First-principles data

Formula & Space group & Case & Theory & Remark & Result \\
\hline
HfSn2SSe5 & P3m1 & -1.5% uniaxial strain along [1-100] & r²SCAN+D3(BJ) & - & harmonic average of the effective mass of holes over crystal directions 0.500 m_0; total energy per atom referenced to zero strain 2.106 meV per atom; uniaxial stress (tension positive) -1.734 GPa \\
Cs2UO2Br4 (cesium uranyl bromide) & C2/m & - & DFT-PBEsol & doubtful & harmonic average of the effective mass of holes over crystal directions 2.183 m_0 \\
MgCd2SSe2 & Cmc21 & - & DFT-PBEsol & - & harmonic average of the effective mass of holes over crystal directions 0.381 m_0 \\
Na2Li2CaBi2 & R-3m & - & optB88-vdW & - & harmonic average of the effective mass of holes over crystal directions 0.144 m_0 \\
Al3GaBP5 & Cm & [001] axis strained uniaxially by -2% & DFT-PBEsol & - & harmonic average of the effective mass of holes over crystal directions 0.299 m_0; total energy per atom referenced to zero strain 2.479 meV per atom; uniaxial stress (tension positive) -2.092 GPa \\
GaAl3P3Bi & R3m & - & DFT-r2SCAN & - & harmonic average of the effective mass of holes over crystal directions 0.243 m_0; Hill shear modulus 43.65 GPa; modulus of elasticity (Hill average) 109.5 GPa; single-crystal elastic constant C11 139.2 GPa; single-crystal elastic constant C12 44.81 GPa \\
LuAlB2O6 & R-3 & - & DFT-PBEsol & doubtful & harmonic average of the effective mass of holes over crystal directions 1.274 m_0 \\
Al8C2S7O & Cm & -0.75% biaxial strain in the (010) plane & MS-PBEl & doubtful & harmonic average of the effective mass of holes over crystal directions 1.285 m_0 \\
RbNiO6I & P312 & at 4.5 GPa & revTPSS & doubtful & harmonic average of the effective mass of holes over crystal directions 3.737 m_0 \\
CsAsCl6 & F-43m & in the CsVCl6 lattice & SCAN & doubtful & harmonic average of the effective mass of holes over crystal directions 2.204 m_0 \\
C26H8F4N4S2 & P21/c & at 0.5 GPa & DFT-r2SCAN & doubtful: the result may have an error that comes from the set-up or the analysis & harmonic average of the effective mass of holes over crystal directions 4.087 m_0 \\
cinnabar-type mercury(II) oxide & - & under biaxial strain of -1.5% in the (10-10) plane & HSE06+D3 & doubtful & harmonic average of the effective mass of holes over crystal directions 1.462 m_0 \\
BaAl2GeO6 & R-3 & - & SCAN & - & harmonic average of the effective mass of holes over crystal directions 1.904 m_0 \\
C5H5NTe3 & P-1 & - & r²SCAN+D3(BJ) & - & harmonic average of the effective mass of holes over crystal directions 1.053 m_0 \\
MoO3-II & P21/m & - & DFT-r2SCAN & doubtful & harmonic average of the effective mass of holes over crystal directions 1.710 m_0 \\
AlGa4NP4 & P1 & - & DFT-r2SCAN & - & harmonic average of the effective mass of holes over crystal directions 0.325 m_0 \\
BeGa2Te4 & I-4 & - & DFT-r2SCAN & - & harmonic average of the effective mass of holes over crystal directions 0.272 m_0 \\
Ge2Sn3ZnO6 & P4mm & - & DFT-r2SCAN & - & harmonic average of the effective mass of holes over crystal directions 1.290 m_0 \\
Al2CS & I-42d & - & DFT-r2SCAN & doubtful & harmonic average of the effective mass of holes over crystal directions 0.520 m_0 \\
C4Br4S3 & P-1 & - & mTASK & doubtful & harmonic average of the effective mass of holes over crystal directions 4.724 m_0 \\
RbMgP & P4/nmm & - & DFT-PBEsol & - & harmonic average of the effective mass of holes over crystal directions 0.704 m_0; Hill shear modulus 19.61 GPa; modulus of elasticity (Hill average) 47.72 GPa; single-crystal elastic constant C11 73.03 GPa; single-crystal elastic constant C12 9.07 GPa \\
Ga2Se2Te & I41md & -0.75% biaxial strain in the (001) plane & DFT-r2SCAN & - & harmonic average of the effective mass of holes over crystal directions 0.465 m_0; total energy per atom referenced to zero strain 0.818 meV per atom; average of the two in-plane principal stresses (tension taken as positive) -0.509 GPa \\
Li2LaYS4 & I-4m2 & - & r²SCAN-L & - & harmonic average of the effective mass of holes over crystal directions 1.185 m_0; median energy of optical transitions 5.996 eV \\
CsMg3CdP3 & Pmm2 & - & DFT (LDA) & - & harmonic average of the effective mass of holes over crystal directions 0.821 m_0 \\